Simulation summary

Crystal; Symmetry; Theory; ΔHf [eV per atom]
Ba8PtZn2; C2/m; r²SCAN+rVV10; -0.21